Computed values

r2SCAN with independent particles and HSE06's gap gives BeSn$_{4}$O$_{2}$(BO$_{3}$)$_{2}$ [P-4] an IPA optical dielectric constant of 4.66, a variation of the optical absorption onset with polarisation of 0.65 eV, a theoretical maximum solar cell efficiency for a film 500 nm thick of 19.2 % and an α at λ = 589 nm of 0.00 per μm.

r2SCAN with independent particles and HSE06's gap predicts that Ba$_{2}$UO$_{2}$Br$_{2}$F$_{4}$ [I4/mmm] (gap: HSE06, wavelength: 318, thickness: 500) has an IPA optical dielectric constant of 2.96.

r2SCAN+rVV10 with independent particles and HSE06's gap predicts that AgCd$_{2}$AlSe$_{4}$ [I-42m] has an IPA optical dielectric constant of 6.02, a variation of the optical absorption onset with polarisation of 0.18 eV and an α at λ = 589 nm of 2.57 per μm.

r2SCAN+rVV10 with independent particles and HSE06's gap predicts that In$_{2}$HfBr$_{6}$ [P-3] has an IPA optical dielectric constant of 4.80, a V-number of 13.0, a variation of the optical absorption onset with polarisation of 0.00 eV, a theoretical maximum solar cell efficiency for a film 500 nm thick of 1.2 % and an α at λ = 589 nm of 0.00 per μm.

r2SCAN+rVV10 with independent particles and HSE06's gap gives Ba$_{2}$AuInO$_{5}$ [P4/mmm] an IPA optical dielectric constant of 4.70, a variation of the optical absorption onset with polarisation of 0.17 eV, a theoretical maximum solar cell efficiency for a film 500 nm thick of 4.7 % and an α at λ = 589 nm of 0.00 per μm.

r2SCAN+rVV10 with independent particles and HSE06's gap predicts that K4ZrTe3Se [Pnma] has an IPA optical dielectric constant of 4.39, a V-number of 7.6, a variation of the optical absorption onset with polarisation of 0.09 eV, a theoretical maximum solar cell efficiency for a film 500 nm thick of 3.0 % and an α at λ = 589 nm of 0.00 per μm.

r2SCAN+rVV10 with independent particles and HSE06's gap predicts that LuWSe2Br3 [P3] has an IPA optical dielectric constant of 6.32, a variation of the optical absorption onset with polarisation of 1.40 eV, a theoretical maximum solar cell efficiency for a film 500 nm thick of 25.6 % and an α at λ = 589 nm of 6.15 per μm.

r2SCAN with independent particles and HSE06's gap predicts that Cu3TaTe2Se2 [Cmm2] (gap: HSE06, wavelength: 589, thickness: 500) has an IPA optical dielectric constant of 7.85.

r2SCAN with independent particles and HSE06's gap gives wolframite-type MgWO$_{4}$ [P2/c] an IPA optical dielectric constant of 4.40, a V-number of 28.7, a variation of the optical absorption onset with polarisation of 0.22 eV, a theoretical maximum solar cell efficiency for a film 500 nm thick of 0.0 % and an α at λ = 589 nm of 0.00 per μm.

r2SCAN+D4 with independent particles and r2SCAN+D4's gap predicts that ScOBr [Pmmn] (gap: own, wavelength: 589, thickness: 500) has an IPA optical dielectric constant of 4.06.

r2SCAN+rVV10 with independent particles and r2SCAN+rVV10's gap gives KSnSb [P63mc] an IPA optical dielectric constant of 10.83 and a variation of the optical absorption onset with polarisation of 0.63 eV.

an independent-particle absorption spectrum (r2SCAN+rVV10, shifted to HSE06's gap) gives Al9BAsN9 [P3m1] an IPA optical dielectric constant of 4.67, a Δn(ω→0) in the IPA of 0.006, a n(0) (IPA) of 2.16, a variation of the optical absorption onset with polarisation of 1.13 eV and a theoretical absorption onset offset E$_{onset}$ − E$_{g}$ of 2.61 eV.

r2SCAN+rVV10 with independent particles and HSE06's gap gives Cu$_{6}$W$_{5}$S$_{10}$Br$_{6}$ [Cm] an IPA optical dielectric constant of 7.15, a variation of the optical absorption onset with polarisation of 0.06 eV, a theoretical maximum solar cell efficiency for a film 500 nm thick of 7.6 % and an α at λ = 589 nm of 0.00 per μm.

r2SCAN+rVV10 with independent particles and HSE06's gap gives Na$_{2}$AgAs [Cmcm] (gap: HSE06, wavelength: 589, thickness: 500) an IPA optical dielectric constant of 9.84.

r2SCAN with independent particles and r2SCAN's gap gives α-SrUO$_{4}$ an IPA optical dielectric constant of 6.00 and a variation of the optical absorption onset with polarisation of 0.19 eV.

r2SCAN with independent particles and HSE06's gap predicts that Ba3CaMoO7 [P2/m] has an IPA optical dielectric constant of 4.41, a V-number of 17.2, a variation of the optical absorption onset with polarisation of 0.07 eV, a theoretical maximum solar cell efficiency for a film 500 nm thick of 2.3 % and an α at λ = 589 nm of 0.00 per μm.

r2SCAN+rVV10 with independent particles and HSE06's gap predicts that CsKTe$_{3}$ [Imm2] has an IPA optical dielectric constant of 9.59, a variation of the optical absorption onset with polarisation of 1.05 eV and a theoretical maximum solar cell efficiency for a film 500 nm thick of 15.8 %.

r2SCAN+rVV10 with independent particles and HSE06's gap predicts that Na$_{3}$VOS$_{3}$ [Cmc2$_{1}$] (gap: HSE06, wavelength: 589, thickness: 500) has an IPA optical dielectric constant of 4.60.

an independent-particle absorption spectrum (r2SCAN, shifted to HSE06's gap) predicts that ThTi2O6 [C2/m] has an IPA optical dielectric constant of 4.58, a Δn(ω→0) in the IPA of 0.038, a n(0) (IPA) of 2.14, a birefringence at 589 nm (if below the direct band gap) of 0.044, a refractive index n at 589 nm (below the direct band gap) of 2.20 and a variation of the optical absorption onset with polarisation of 0.13 eV.

r2SCAN+rVV10 with independent particles and HSE06's gap gives ZrBrCl [R3m] an IPA optical dielectric constant of 8.55, a variation of the optical absorption onset with polarisation of 0.11 eV and an α at λ = 589 nm of 16.79 per μm.

r2SCAN with independent particles and G0W0's gap predicts that cubic perovskite CsCaF$_{3}$ (gap: G0W0, wavelength: 157, thickness: 500) has an IPA optical dielectric constant of 2.12.

r2SCAN with independent particles and HSE06's gap gives CsF$_{3}$ [I4/mcm] an IPA optical dielectric constant of 2.90, a V-number of 14.3, a variation of the optical absorption onset with polarisation of 0.68 eV and an α at λ = 589 nm of 0.00 per μm.

r2SCAN+rVV10 with independent particles and HSE06's gap predicts that Cs$_{2}$Si$_{2}$Se$_{5}$ [C2/c] has an IPA optical dielectric constant of 4.59, a V-number of 14.2, a variation of the optical absorption onset with polarisation of 0.04 eV, a theoretical maximum solar cell efficiency for a film 500 nm thick of 2.4 % and an α at λ = 589 nm of 0.00 per μm.

r2SCAN+rVV10 with independent particles and HSE06's gap gives ThBr2Cl2 [C2/m, No. 12] an IPA optical dielectric constant of 3.53, a V-number of 28.3, a variation of the optical absorption onset with polarisation of 0.19 eV and an α at λ = 589 nm of 0.00 per μm.

r2SCAN+rVV10 with independent particles and HSE06's gap gives BaAlGeH [P3m1] an IPA optical dielectric constant of 11.94, a variation of the optical absorption onset with polarisation of 0.00 eV, a theoretical maximum solar cell efficiency for a film 30 nm thick of 13.2 % and an α at λ = 589 nm of 15.17 per μm.

r2SCAN with independent particles and HSE06's gap predicts that TlAsSe2 [Cm] (gap: HSE06, wavelength: 589, thickness: 500) has an IPA optical dielectric constant of 17.07.

PBE with independent particles and HSE06's gap gives Sr$_{2}$BeMoN$_{4}$ [I-4] (gap: HSE06, wavelength: 589, thickness: 500) an IPA optical dielectric constant of 6.40.

an independent-particle absorption spectrum (r2SCAN, shifted to HSE06's gap) predicts that KCuTiTe$_{3}$ [C222$_{1}$] has an IPA optical dielectric constant of 7.45, a Δn(ω→0) in the IPA of 0.291, a n(0) (IPA) of 2.73, a variation of the optical absorption onset with polarisation of 0.10 eV and a theoretical absorption onset offset E$_{onset}$ − E$_{g}$ of 0.24 eV.

r2SCAN+rVV10 with independent particles and HSE06's gap predicts that Si2Cl3F [Cm] has an IPA optical dielectric constant of 3.33, a variation of the optical absorption onset with polarisation of 2.59 eV, a theoretical maximum solar cell efficiency for a film 500 nm thick of 5.1 % and an α at λ = 589 nm of 0.00 per μm.

r2SCAN with independent particles and G0W0's gap gives As$_{8}$O$_{11}$ [P1] an IPA optical dielectric constant of 3.54, a V-number of 26.7, a variation of the optical absorption onset with polarisation of 0.37 eV and an α at λ = 230 nm of 12.73 per μm.

r2SCAN with independent particles and HSE06's gap predicts that K$_{5}$InB$_{6}$O$_{12}$ [C2] has an IPA optical dielectric constant of 2.68, a V-number of 29.6, a variation of the optical absorption onset with polarisation of 0.49 eV and an α at λ = 589 nm of 0.00 per μm.

r2SCAN+rVV10 with independent particles and HSE06's gap gives K3PdC2F [P4/mmm] an IPA optical dielectric constant of 4.65, a variation of the optical absorption onset with polarisation of 0.95 eV and a theoretical maximum solar cell efficiency for a film 500 nm thick of 17.9 %.